Computed values

Li$_{2}$HfMoO$_{6}$ (space group R3)
functional: GGA-PBEsol
volume: 11.1 Å³ per atom